* Co3Pd2 (P3m1): DFT-LDA electronic DOS in a window of about ±0.4 eV centered on the Fermi energy 1.064 states/eV per atom, spin polarization ratio near the Fermi energy -55.82 %, maximum atom-resolved spin moment 1.859 μ_B
* GaZr$_{4}$Si (I422, no. 97): GGA-PBEsol elastic stiffness coefficient c$_{33}$ 226.4 GPa, elastic stiffness coefficient c$_{44}$ 101.1 GPa, Poisson's ratio from the Hill-averaged bulk and shear moduli 0.240, polycrystalline P-wave velocity 5.861 km/s, v$_{t}$ (polycrystal) 3.426 km/s, Θ$_{D}$ (elastic) 421.9 K
* ZnPt$_{5}$Sc$_{2}$(100) slab (Pbam, no. 55), 8.3 Å thick: MACE-MPA-0 (machine-learned potential) surface formation energy 1.80 J m-2
* Al$_{2}$CuZr (P4/mmm, no. 123), Zn$_{\mathrm{Al}}$ defect, 1-in-16 replacement: DFT-LDA (remark: doubtful: it includes the strain energy of another functional's geometry) substitutional energy 0.55 eV
* MoNbTi(11-20) slab (P3m1, no. 156), 6.7 Å thick: r²SCAN surface formation energy 2.42 J m-2
* LaO (I-43m), (110) surface, 10.5 Å film: HSE workfunction 2.33 eV
* Al$_{3}$In$_{3}$As$_{4}$Sb$_{2}$ (Cm, no. 8), V$_{\mathrm{Sb}}^{0}$ defect (next to 4 Al), 36-atom host supercell, chemical potentials taken from the elemental phases: revTPSS (remark: doubtful: it includes the strain energy of another functional's geometry) formation energy E$_{f}$ 2.98 eV
* InIr$_{4}$Ti$_{3}$ (P4/mmm, no. 123), V$_{\mathrm{Ti}}^{0}$ defect (site 2 of 3), 32-atom host supercell, chemical potentials taken from the elemental phases: HSE (remark: doubtful: it includes the strain energy of another functional's geometry) formation energy E$_{f}$ 2.16 eV